AlH(EtCp) adsorbed on Al/Ru-terminated RuAl(110) by RPBE//rev-vdW-DF2 (remark: the same calculation in rev-vdW-DF2 missed its lab check; an adsorbate's ring lies on the surface, and has nearly left its metal; some starts fell apart, so it may be short-lived) → formation energy E_f with respect to solid aluminum and gaseous CH₄ and H₂ 6.81 eV
C2H5 adsorbed on Ru(0001) precovered with 2.9 CH2CHCH2 per nm², 1.02 nm² cell by RPBE//rev-vdW-DF2 (remark: the same calculation in rev-vdW-DF2 missed its lab check on clean surfaces) → formation energy relative to CH₄(g) and H₂(g) 2.16 eV, change in adsorption energy relative to the clean surface (positive = weaker binding) 0.53 eV